Ag interfacial diffusion along the coincidence boundary between Cu(111) and 3C-SiC(111) terminated by Si, 13:9 surface unit cells, twist angle 13.9°, in-plane strain in SiC of -1.4% and -1.4% | RPBE (remark: the same calculation in r2SCAN missed its lab check; an idealized interface) | Em(Ag_Cu–V_Cu) along [-101] 0.63 eV | Em(Ag_Cu–V_Cu) along [1-21] 0.63 eV